| Compound | Space group | Functional | Remark | Result | measured |
|---|---|---|---|---|---|
| La₂Ni₃Zn₅ | P4̄m2 | r²SCAN | - | colour CIELAB (L*) 83; colour CIELAB (a*) 1; colour CIELAB (b*) 6; colour CIELAB (C*) 6 | - |
| Hf3Ru2Zn | P4/mmm | r²SCAN | - | mean Bader basin volume (Hf) 13.8 Å³; mean Bader basin volume (Ru) 21.4 Å³; mean Bader basin volume (Zn) 18.4 Å³ | - |
| Pd2SnGe | Pmc21 | r²SCAN | - | formation energy -0.4 eV per atom | - |
| TlBaSCl | R3m | r²SCAN+rVV10 shifted to the HSE06 gap | - | refractive index at long wavelengths 2.13; electronic permittivity 4.55; refractive index at 589 nm 2.24; birefringence at long wavelengths 0.032; birefringence at 589 nm 0.041; Abbe number 14 | - |
| KNaLiI₃ | P2₁/m | r²SCAN+rVV10 | - | quadrupole coupling size (Na) 0.617 MHz; highest NQR line (Na) 0.312 MHz; field gradient Vzz (Li) -0.036 ×10²¹ V/m²; field gradient's asymmetry (Li) 0.63; quadrupole coupling size (Li) 0.035 MHz; highest NQR line (Li) 0.018 MHz | - |
| Y2CoPdAl4 | Amm2 | r²SCAN | - | permittivity at 633 nm (ε1) -1.8; permittivity at 633 nm (ε2) 19 | - |
| SrSnSi | C2/m | r²SCAN | - | absorption of a small sphere in water (400 to 700 nm) 11 μm²/μm³; absorption of a small sphere in water (700 to 1350 nm) 3.3 μm²/μm³ | - |
| BiCr₂WO₈ | Cmmm | r²SCAN+U | - | elastic constant (C11) 446 GPa; elastic constant (C12) 22.7 GPa; elastic constant (C13) 129 GPa; elastic constant (C22) 393 GPa; elastic constant (C23) 138 GPa; elastic constant (C33) 406 GPa | - |
| MgCd₄O₅ | I4/m | r²SCAN | - | electron mass (in the ab plane) 0.19 m_e; electron mass (along c) 0.19 m_e | - |
| Sc₂GaAs | Cmcm | r²SCAN | - | mean Bader charge (Sc) 1.59 e; mean Bader charge (Ga) -1.39 e; mean Bader charge (As) -1.79 e | - |
| AgCd | Pm-3m | r²SCAN | metallic, and in good metals electrons carry most of the heat | bulk over shear modulus 4.58; longitudinal sound speed 3.41 km/s; transverse sound speed 1.40 km/s; mean sound speed 1.59 km/s; Debye temperature 178 K; minimum lattice thermal conductivity 0.49 W/(m K) | - |
| Nb₂IrB₂ | Immm | r²SCAN | - | states at Fermi level with spin-orbit coupling 0.52 per eV per atom; cohesive energy with spin-orbit coupling 7.05 eV/atom | - |
| GaSb | - | r²SCAN+rVV10 | - | bulk over shear modulus 1.60; longitudinal sound speed 4.28 km/s; transverse sound speed 2.50 km/s; mean sound speed 2.77 km/s; Debye temperature 270 K; minimum lattice thermal conductivity 0.55 W/(m K) | longitudinal speed of sound = 4.3 km/s, transverse speed of sound = 2.52 km/s, Debye temperature = 265 K (bulk value) |
| K₅AlW₆O₂₂ | C2 | r²SCAN shifted to the HSE06 gap | - | refractive index at long wavelengths 1.87; electronic permittivity 3.48; refractive index at 589 nm 1.90; birefringence at long wavelengths 0.046; birefringence at 589 nm 0.048; Abbe number 33 | - |
| CrNi15Zn4 | P4/mmm | r²SCAN | - | electrons per atom (filled shells, Cr 3d) 5.1; band centre from the Fermi level (filled shells, Cr 3d) -2.59 eV; electrons per atom (filled shells, Ni 3d) 8.9; band centre from the Fermi level (filled shells, Ni 3d) -1.96 eV; electrons per atom (filled shells, Zn 3d) 10; band centre from the Fermi level (filled shells, Zn 3d) -7.27 eV | - |
| AuScSnS3 | Pnma | r²SCAN | - | formation energy -1.1 eV per atom | - |
| Li₃MnN₂ | Cmcm | r²SCAN | - | largest spin moment within a sphere 1.56 μB | - |
| Ta₄Rh₂N | Fd3̄m | r²SCAN | - | net magnetic moment 0.2 μB per atom | - |
| KBaB₅O₉ | P2₁/c | r²SCAN shifted to the HSE06 gap | - | refractive index at 589 nm (along b) 1.57; refractive index at 589 nm (at 42° from a) 1.59; refractive index at 589 nm (at 45° from c) 1.60 | - |
| Sc₂Mn₅B₄ | Fmmm | r²SCAN | - | electrons per atom (filled shells, Sc 3d) 1.7; band centre from the Fermi level (filled shells, Sc 3d) -2.27 eV; electrons per atom (filled shells, Mn 3d) 5.8; band centre from the Fermi level (filled shells, Mn 3d) -2.24 eV; electrons per atom (filled shells, B 2p) 2.7; band centre from the Fermi level (filled shells, B 2p) -3.28 eV | - |
| Rh₂Ga | P6₃/mmc | r²SCAN | - | volume 14 Å³ per atom | - |
| Y₈Ge₅P | I4̄ | r²SCAN | - | unscreened plasma energy of free electrons 1.53 eV; least unscreened plasma energy over polarisations 1.46 eV; lowest plasmon 15.04 eV; sunlight absorbed by an opaque piece 54 %; daylight through a 10 nm film 32 %; width of hyperbolic range 0.00 eV | - |
| FeCo₂RhN | P4/mmm | r²SCAN | - | reflectance (450 nm) 54 %; reflectance (550 nm) 57 %; reflectance (633 nm) 50 %; reflectance (650 nm) 50 % | - |
| Y2GaSi | P21/m | r²SCAN | - | electrons per atom (filled shells, Si 3p) 3.0; band centre from the Fermi level (filled shells, Si 3p) -2.53 eV | - |
| C₁₇H₁₄FIO₂S | P1̄ | r²SCAN+rVV10 shifted to the HSE06 gap | - | refractive index at 589 nm (at 18° from a) 1.64; refractive index at 589 nm (at 19° from b) 1.96; refractive index at 589 nm (at 24° from c) 2.29 | - |
| Rb₃Ac₂PuS₆ | C2/m | r²SCAN+rVV10 | - | mean electron effective mass 47.00 electron masses | - |
| LaRh₂Cu₄ | I4/mmm | r²SCAN | - | mean Bader charge (La) 1.48 e; mean Bader charge (Rh) -0.47 e; mean Bader charge (Cu) -0.14 e | - |
| HgIn₂NpBr₆ | R3 | r²SCAN+rVV10 | - | distance to the next valence band of its spin 0.15 eV | - |
| Ba2Pt6SiSb | C2/m | r²SCAN | - | permittivity at 633 nm (ε1) 0.23; permittivity at 633 nm (ε2) 21 | - |
| Na₃PdH₄ | Pmn2₁ | r²SCAN | - | plasma frequency 2.73 eV; rms Fermi velocity 5.48 ×10⁵ m/s; resistivity times mean free path 36.4 ×10⁻¹⁶ Ω m²; lowest plasma frequency 1.77 eV; highest plasma frequency 4.00 eV; resistivity times mean free path along best axis 17.8 ×10⁻¹⁶ Ω m² | - |
| NiIr4In5 | P4/mmm | r²SCAN | - | reflectance (450 nm) 41 %; reflectance (550 nm) 45 %; reflectance (633 nm) 51 %; reflectance (650 nm) 53 % | - |
| LaY2InN | P4/mmm | r²SCAN | - | plasma frequency 3.02 eV; rms Fermi velocity 4.51 ×10⁵ m/s; resistivity times mean free path 24.4 ×10⁻¹⁶ Ω m²; lowest plasma frequency 2.97 eV; highest plasma frequency 3.04 eV; resistivity times mean free path along best axis 23.9 ×10⁻¹⁶ Ω m² | - |